DFT results

Within DFT-PBEsol, Au2Mn (I4/mmm, #139) (+3% (001) biaxial strain) (remark: doubtful) is found to have a c-axis length of 8.417 Å and a longest center-to-vertex distance in the Mn coordination polyhedron of 2.835 Å. Measurements on unstrained Au2Mn (MoSi2 type, I4/mmm) find a = 3.37, c = 8.78 Å.
β-BeLi2SiO4 was studied in HSE06@PBE, where its computed energy band gap equals 7.92 eV.
GeSiAs2O (Cc, #9) (-1.2% (100) biaxial strain) was studied in HSE06@PBE (remark: doubtful: the step to a band edge, which was taken from another method's bands, may not hold here), where its computed energy band gap equals 1.25 eV.
CaCoNiP2 (I-4m2) was studied in optB86b-vdW, where its total magnetic moment per atom equals 0.14 Bohr magnetons per atom.
Within mBJ, Cu2PbO2 (I4_1/amd, #141) (remark: doubtful) is found to have a hole effective mass (harmonic mean over directions) of 1.930 mₑ.
CuPt-ordered In2AsSb was studied in PBE+D3, where its volume per atom equals 32.5 Å³ per atom.
Zn2MgO3 (P3m1, #156) (P3m1 ordering, 17% unlike pairs) was studied in DFT-PBE, where its density equals 4.571 g/cm^3, its nearest-neighbor distance averaged over all atoms equals 1.997 Å, its a-axis length equals 3.291 Å and its c-axis length equals 15.73 Å.
Within DFT-PBEsol, CuPt (P4/mmm, #123) (3 GPa) (remark: without LO-TO splitting) is found to have a maximum zone-center phonon frequency (no LO-TO splitting) of 247 cm⁻¹.